Simulation summary

CH3CH(CH3)OH* → CH3CH(CH3)O* + H* on Ru(0001) precovered with 2.0 CH2CHCHCH2/nm², 1.02 nm² cell by r2SCAN+rVV10//rev-vdW-DF2 (remark: the same calculation in rev-vdW-DF2 missed its lab check on clean surfaces' barriers; any barrier to entering the layer is left out) => ETS − E(gas-phase reactant) -0.27 eV
CH3OH* → CH2OH* + H* on Rh(211) precovered with 9.4 CO/nm², 1.07 nm² cell by r2SCAN+rVV10//rev-vdW-DF2 (remark: the same calculation in rev-vdW-DF2 missed its lab check on clean surfaces' barriers; the barrier may be far too high, as the path may not begin at the reactant's lowest pose; any barrier to entering the layer is left out; the slab's lower magnetic state isn't used) => ETS − E(gas-phase reactant) 0.04 eV
the reaction BH3* → BH2* + H* on Mo(110) precovered with 4.5 N(CH3)2 per nm², 1.12 nm² cell by RPBE//rev-vdW-DF2 (remark: the layer rearranges into a higher form than its reference, and a lower one may exist; any barrier to entering the layer is left out) => ETS − E(gas-phase reactant) -1.31 eV
surface reaction CH3CH2OH(ads) → CH3CH2O(ads) + H(ads) on Ir(111) precovered with 1.9 ethylcyclopentadienyl groups per nm², 1.61 nm² cell by optB88-vdW//rev-vdW-DF2 (remark: the same calculation in rev-vdW-DF2 missed its lab check on clean surfaces' barriers; any barrier to entering the layer is left out) => ETS − E(gas-phase reactant) -0.05 eV